B4P3N (space group P-43m), Se-for-P substitution (Se_P), 1 out of 12 by SevenNet-0 (machine-learned potential) => energy of substitution 1.20 eV